First-principles data

bare W(110), surface W atom (bonded to 10 W, and to Cl of the adsorbate; level with the adsorbate-free surface's top heavy atom) beside intact adsorbed MoO2Cl2, coverage 0.88 per nm² / r2SCAN+rVV10 (remark: partly dissociated, with a bond stretched by over 18%; at best metastable, as a reacted form is lower) / shortest bond length W-W: 2.70 Å / longest bond length W-W: 3.19 Å / bond length W-Cl (to the adsorbate): 2.73 Å